First-principles data

MgHfN2 (I41/amd), Ca substituting for Mg, 10% Ca by HSE -> a 4.417 angstrom, unit cell dimension c 9.193 angstrom, average distance from the impurity site to the 6 nearest atoms 2.346 angstrom, ΔV_atom/V_atom 1.703 %
Al3BaPd2 (Cmcm), Ag(Pd) center, sublattice concentration 1/8 by r²SCAN -> energy of substitution 1.48 eV
ordered In0.125Al0.875As (Pmm2), neutral V(As) center (site 5 of 6), 32 atoms per supercell, pure elements as reference by DFT-LDA (remark: doubtful: it includes the strain energy of another functional's geometry) -> formation energy E_f 4.22 eV
Ru4Ge3Si3 (C2), neutral Si vacancy (8-fold site), 40-atom cell by HSE (remark: doubtful: the k-points may have missed a band edge, or a crossing of bands) -> calculated HOMO-LUMO gap 0.321 eV
ScTi2NbC4 (Imma) by PET-OMAD-S (machine-learned potential) -> Hill shear modulus 158.0 GPa, Young's modulus E in the Hill approximation 386.7 GPa, highest zone-center phonon frequency of the computed cell 736.6 1/cm, Poisson's ratio νH in the Hill approximation 0.224, polycrystalline longitudinal sound velocity 9.016 km/s, aggregate shear-wave velocity VS 5.377 km/s
Ag2SnZn2 (P4/mbm) by r²SCAN -> near-Fermi-level density of states (DOS, window half-width ≈ 0.2 eV) 0.277 states/eV per atom
C2NTe3Y6, (010) thin film, ~11 Å slab cut parallel to {11-20} of the hexagonal parent structure, with Se occupying the outermost Te sites by HSE -> work function φ 2.95 eV
Al4NiRh (P4/mmm) by MACE-MPA-0 (machine-learned potential) -> incompressibility 105 GPa
Bi2SbScSe6 (Cm), atomically thin sheet, 2-layer by r2SCAN+D3(BJ) -> cleavage energy Ecl 0.34 J/m2
Ag12GaPt3 (Im-3m) by GGA-PBEsol -> calculated energy gap 0.00 eV
Br2Mn (P63mc), atomically thin sheet, 2-layer by r2SCAN+rVV10 -> largest single-site spin moment (m_max) 4.512 Bohr magnetons
TaNb2C3 (P4/nmm), (100) surface, 6.3 Å film by GGA-PBEsol -> work function φ 4.11 eV
CoRh5 (P-3m1) by r²SCAN -> a 2.672 angstrom, unit cell dimension c 12.97 angstrom, mass per unit volume 11.87 g/cc, avg. NN distance rNN 2.624 angstrom, shortest interatomic distance 2.576 angstrom
BaSSe (Cmcm), neutral V(Ba) center, 30 atoms per supercell, pure elements as reference by r2SCAN+D3(BJ) -> formation energy E_f 6.23 eV
Al2As3Ga6N5 (P1), neutral V(N) center (site 1 of 5), 32 atoms per supercell, pure elements as reference by r2SCAN+SOC (remark: doubtful: it includes the strain energy of another functional's geometry) -> formation energy E_f 2.31 eV
ordered LaIn0.2Al0.8 (P4/mmm) by r²SCAN -> a 3.830 angstrom, unit cell dimension c 19.32 angstrom